Computed values

Formula & Space group & Case & Method & Remark & Result \\
\hline
triclinic ordered BAl1.5In0.5N3 & P1 & - & HSE06+BSE & - & reflectance at 589 nm 15.95 %; refractive index at 589 nm 2.330 \\
tetragonal Mg4GaSn5 & P4/mmm & uniaxially strained by +1% along [110] & PBEsol & - & reflectance at 589 nm 76.73 %; refractive index at 589 nm 2.486; extinction coefficient at 589 nm 5.530; refractive index at 193 nm 0.216; extinction coefficient at 193 nm 1.969 \\
triclinic Al3AuO6 & P-1 & under an applied pressure of 2 GPa & PBEsol & - & reflectance at 589 nm 18.40 %; refractive index at 589 nm 2.483; extinction coefficient at 589 nm 0.197; refractive index at 193 nm 1.653; extinction coefficient at 193 nm 0.795 \\
tetragonal CaRhO & P42/mmc & same cell size and shape as CaRhN & r²SCAN & doubtful & reflectance at 589 nm 60.48 %; refractive index at 589 nm 2.135; extinction coefficient at 589 nm 3.432 \\
monoclinic NbPd & P2/m & - & BEEF-vdW & - & reflectance at 589 nm 62.68 %; refractive index at 589 nm 2.699; extinction coefficient at 589 nm 3.905; refractive index at 193 nm 1.072; extinction coefficient at 193 nm 2.530 \\
monoclinic Mg3SnSi2O8 & C2/m & - & r²SCAN & - & reflectance at 589 nm 10.86 %; refractive index at 589 nm 1.983; extinction coefficient at 589 nm 0.000; refractive index at 193 nm 1.789; extinction coefficient at 193 nm 0.383 \\
orthorhombic ordered Cd0.75Mg0.25S0.75Te0.25 & Amm2 & - & PBEsol & - & reflectance at 589 nm 30.55 %; refractive index at 589 nm 3.442; extinction coefficient at 589 nm 0.307; refractive index at 193 nm 1.576; extinction coefficient at 193 nm 2.091 \\
hexagonal Zr3In & P63/mmc & - & MS1 & - & reflectance at 589 nm 54.90 %; refractive index at 589 nm 3.194; extinction coefficient at 589 nm 3.276; refractive index at 193 nm 1.772; extinction coefficient at 193 nm 2.221 \\
tetragonal TlAlPAs & I41md & same cell size and shape as InAlPAs & PBEsol & - & reflectance at 589 nm 58.16 %; refractive index at 589 nm 3.572; extinction coefficient at 589 nm 3.640; refractive index at 193 nm 1.045; extinction coefficient at 193 nm 2.562 \\
cubic MnIn12 & Im-3 & - & r²SCAN & - & reflectance at 589 nm 85.47 %; refractive index at 589 nm 1.514; extinction coefficient at 589 nm 5.946; refractive index at 193 nm 0.215; extinction coefficient at 193 nm 1.869 \\
orthorhombic AgZn2GaO4 & Fmm2 & - & PBEsol & doubtful: it relaxed to a cell whose proportions differ from the given one's by over 8% & reflectance at 589 nm 14.69 %; refractive index at 589 nm 2.141; extinction coefficient at 589 nm 0.414; refractive index at 193 nm 2.054; extinction coefficient at 193 nm 0.694 \\
tetragonal Ti4TaAl5 & P4/mmm & - & r²SCAN & - & reflectance at 589 nm 51.07 %; refractive index at 589 nm 2.877; extinction coefficient at 589 nm 2.913; refractive index at 193 nm 2.133; extinction coefficient at 193 nm 2.723 \\
trigonal MgPd3Cu2 & P-3m1 & under biaxial strain of +1.5% in the (10-10) plane & r²SCAN & - & reflectance at 589 nm 62.41 %; refractive index at 589 nm 2.308; extinction coefficient at 589 nm 3.690; refractive index at 193 nm 0.980; extinction coefficient at 193 nm 1.445 \\
cubic CaFe7O12 & Im-3 & same cell size and shape as CaZn7O12 & r²SCAN & doubtful & reflectance at 589 nm 33.38 %; refractive index at 589 nm 3.224; extinction coefficient at 589 nm 1.232; refractive index at 193 nm 1.265; extinction coefficient at 193 nm 1.079 \\
trigonal Pd2In3 & P-3m1 & - & r²SCAN & - & reflectance at 589 nm 57.61 %; refractive index at 589 nm 2.861; extinction coefficient at 589 nm 3.477; refractive index at 193 nm 1.210; extinction coefficient at 193 nm 1.823 \\
InGa3PSb3 & P3m1 & - & r2SCAN-L & - & reflectance at 589 nm 40.74 %; refractive index at 589 nm 4.369; extinction coefficient at 589 nm 0.815; refractive index at 193 nm 0.826; extinction coefficient at 193 nm 2.290 \\